Calculated properties

formula  system  method  remark  reaction threshold energy from thermochemistry at 0 K [eV]
gas-phase ion-pair formation e⁻ + ZnCl(StBu) → Zn(StBu)⁺ + Cl⁻ + e⁻  -  B2GP-PLYP-D3(BJ)//ωB97X-D3(BJ)  not checked against measurements  8.43
gas-phase reaction e + NiCl2(NH3) → NH3⁺ + NiCl2 + 2e  -  PBE0-D3(BJ)//ωB97X-D3(BJ)  not checked against measurements  11.21
the gas-phase dissociative electron attachment e⁻ + Sn(iPr)(NMe2)3 → Sn(iPr)(NMe2)2⁻ + NMe2  -  PBE0-D3(BJ)//ωB97X-D3(BJ)  not checked against measurements  0.45
dissociative electron capture by SO(OH) in the gas phase giving SO + OH⁻  -  r2SCAN-D4//ωB97X-D3(BJ)  not checked against measurements  1.20
gas-phase dissociative electron attachment e⁻ + Si(tBu)F3 → SiF3⁻ + tBu  -  ωB97M-V//ωB97X-D3(BJ)  not checked against measurements  1.44
dissociative electron capture by Ga(OAc)3 in the gas phase giving Ga(OAc)2 + OAc⁻  -  PBE0-D3(BJ)//ωB97X-D3(BJ)  not checked against measurements  1.34
dissociative electron attachment to gas-phase MoOBr yielding MoBr⁻ + O  -  r2SCAN-D4//ωB97X-D3(BJ)  not checked against measurements  4.94
dissociative electron ionisation of an isolated MoCl2Br molecule giving neutral MoClBr, Cl⁺ and 2 outgoing electrons  -  CCSD(T)//ωB97X-D3(BJ)  not checked against measurements  16.81
the gas-phase dissociative electron attachment e⁻ + CuBr → Cu + Br⁻  -  ωB97M-V//ωB97X-D3(BJ)  not checked against measurements  0.03
gas-phase dissociative electron attachment e⁻ + AlHMeCl → AlHMe + Cl⁻  -  B2GP-PLYP-D3(BJ)//ωB97X-D3(BJ)  not checked against measurements  1.66
the gas-phase dissociative ionization e⁻ + Fe(PF3) → Fe + PF3⁺ + 2 e⁻  -  PBE0-D3(BJ)//ωB97X-D3(BJ)  not checked against measurements; a ground state's spin is unsure  11.46
gas-phase ion-pair formation e⁻ + GaCl(NMe2)2 → Ga(NMe2)2⁺ + Cl⁻ + e⁻  -  r2SCAN-D4//ωB97X-D3(BJ)  not checked against measurements  7.20
gas-phase ion-pair formation e⁻ + TiCl(NMe2) → TiCl⁺ + NMe2⁻ + e⁻  -  r2SCAN-D4//ωB97X-D3(BJ)  not checked against measurements  10.28
dissociative attachment of a free electron to an isolated SbBr molecule to form Sb⁻ and Br  -  B2GP-PLYP-D3(BJ)//ωB97X-D3(BJ)  not checked against measurements  1.64
gas-phase dissociative electron attachment e⁻ + MeSO3H → CH3SO2⁻ + OH  parent molecule: methanesulfonic acid  PBE0-D3(BJ)//ωB97X-D3(BJ)  not checked against measurements  1.36
the gas-phase dissociative electron attachment e⁻ + ScCl3(AsH3) → ScCl2(AsH3) + Cl⁻  -  r2SCAN-D4//ωB97X-D3(BJ)  not checked against measurements  1.75
dissociative electron attachment to gas-phase HfCl2Br yielding HfCl2⁻ + Br  -  r2SCAN-D4//ωB97X-D3(BJ)  not checked against measurements  3.51
gas-phase dissociative electron attachment e⁻ + BMe3(OH2) → BMe2(OH2)⁻ (as loosely held pieces) + CH3  -  CCSD(T)//ωB97X-D3(BJ)  not checked against measurements  3.73
dissociative electron ionisation of an isolated HfHCl2 molecule giving neutral HfHCl, Cl⁺ and 2 outgoing electrons  -  PBE0-D3(BJ)//ωB97X-D3(BJ)  not checked against measurements  18.37
gas-phase electron-impact dissociative ionization e + HfCl4(NH3) → HfCl3(NH3)⁺ + Cl + 2e  -  r2SCAN-D4//ωB97X-D3(BJ)  not checked against measurements  11.02
dissociative electron ionisation of an isolated TaClBr2 molecule giving neutral TaClBr, Br⁺ and 2 outgoing electrons  -  ωB97M-V//ωB97X-D3(BJ)  not checked against measurements; a ground state's spin is unsure  15.76
the gas-phase dissociative electron attachment e⁻ + AgCl(CNMe) → AgCl + CNMe⁻ (as loosely held pieces)  CNMe: methyl isocyanide  CCSD(T)//ωB97X-D3(BJ)  not checked against measurements  1.87
the gas-phase dissociative ionization e⁻ + CH2=NH → H2CN⁺ (rearranged) + H + 2 e⁻  parent molecule: methanimine  ωB97M-V//ωB97X-D3(BJ)  -  11.09
the gas-phase dissociative electron attachment e⁻ + SnCl2(CO) → SnCl(CO) + Cl⁻  -  ωB97M-V//ωB97X-D3(BJ)  not checked against measurements  0.35